1. Pd₂TiSb [P4/mmm, tetragonal]: r²SCAN electric field gradient V_zz at Pd 2.61 ×10²¹ V/m², η_Q(Pd) 0.21, magnitude of e²qQ/h at the Pd site 41.7 MHz, highest-frequency Pd NQR line 12.4 MHz, electric field gradient V_zz at Ti -1.37 ×10²¹ V/m², η_Q(Ti) 0.00
2. RaZnP₂O₇ [P-1, triclinic]: r²SCAN average Ra Bader charge 1.75 e, average Zn Bader charge 1.43 e, average P Bader charge 3.87 e, average O Bader charge -1.56 e
3. Ti₃PtGa₂ [P4/mmm, tetragonal]: r²SCAN average Ti Bader charge 1.14 e, average Pt Bader charge -1.43 e, average Ga Bader charge -0.99 e
4. Ag8InGa2 [C2/m]: r²SCAN density of states at the Fermi level 0.27 per eV per atom
5. Rb₂LiYSb₂ [Ibam, orthorhombic]: r²SCAN+rVV10 effective mass of electrons along the crystallographic c axis 0.67 mₑ, electron effective mass along a 1.7 mₑ, electron effective mass along b 8.6 mₑ
6. C₂₂H₁₂N₆NiS₄ [P-1, triclinic]: r²SCAN+rVV10 electric field gradient V_zz at Ni -10.1 ×10²¹ V/m², η_Q(Ni) 0.87, magnitude of e²qQ/h at the Ni site 39.5 MHz, highest-frequency Ni NQR line 22.1 MHz
7. BiCuO₂ [C2/m, monoclinic]: r²SCAN electron effective mass 0.40 mₑ
8. Mg₂IrAg [P4/mmm, tetragonal]: r²SCAN L* (CIELAB colour) 83, a* coordinate in CIELAB color space 1, CIE 1976 b* coordinate 12, C* value in CIELAB color space 12
9. CoPd₂O₆ [P-31m, trigonal]: r²SCAN + SOC MAE per unit volume 0.28 MJ/m³, magnetic anisotropy energy (MAE) 0.17 meV per magnetic atom
10. SrCa [P4/nmm, tetragonal]: r²SCAN first-neighbor distance r(Ca–Ca) 3.88 Å, closest Sr–Ca contact distance 4.10 Å
11. PbSnO₄ [Cmmm, orthorhombic]: HSE06 theoretical electronic band gap 1.21 eV
12. Sc₆Zn₅In [Immm, orthorhombic]: r²SCAN shear modulus of elasticity 48.0 GPa, Young's modulus 120 GPa, Poisson ratio (ν) 0.25, ρ_calc 5.14 g cm⁻³, bulk modulus 80.4 GPa, elastic anisotropy (universal index) 1.6